Crystal & Theory & Remark & Result \\
\hline
amorphous hafnium oxide with a WZr metal gate & r2SCAN & a learned potential made the glass & workfunction of the detached gate metal 3.35 eV; rigid work of separation 3.03 J/m^2 \\
amorphous hafnium oxide with a MoTi metal gate & r2SCAN & a learned potential made the glass & workfunction of the detached gate metal 3.71 eV; rigid work of separation 3.56 J/m^2 \\
amorphous hafnium oxide with an Ir3Sr metal gate & r2SCAN & a learned potential made the glass & workfunction of the detached gate metal 2.56 eV; rigid work of separation 2.30 J/m^2 \\
amorphous zirconia with a Pt3Ti metal gate & r2SCAN & a learned potential made the glass & workfunction of the detached gate metal 4.57 eV; rigid work of separation 2.02 J/m^2 \\
amorphous hafnium silicate with a magnesium metal gate & r2SCAN & a learned potential made the glass & workfunction of the detached gate metal 3.52 eV \\
amorphous hafnium oxide with a zinc metal gate & r2SCAN & a learned potential made the glass & workfunction of the detached gate metal 4.16 eV; rigid work of separation 0.869 J/m^2 \\
Ca on amorphous HfSiO4 & r2SCAN & a learned potential made the glass & workfunction of the detached gate metal 2.74 eV \\
amorphous hafnium oxide with a Nb3W metal gate & r2SCAN & a learned potential made the glass & workfunction of the detached gate metal 3.81 eV; rigid work of separation 3.20 J/m^2 \\
SbSn on amorphous Al2O3 & r2SCAN & a learned potential made the glass & workfunction of the detached gate metal 4.31 eV; rigid work of separation 0.525 J/m^2 \\
AlPb on amorphous Al2O3 & r2SCAN & a learned potential made the glass & workfunction of the detached gate metal 3.98 eV; rigid work of separation 0.763 J/m^2 \\
BaTi on amorphous Al2O3 & r2SCAN & a learned potential made the glass & workfunction of the detached gate metal 2.35 eV; rigid work of separation 2.49 J/m^2 \\
BeTa on amorphous Al2O3 & r2SCAN & a learned potential made the glass & workfunction of the detached gate metal 4.04 eV; rigid work of separation 2.78 J/m^2 \\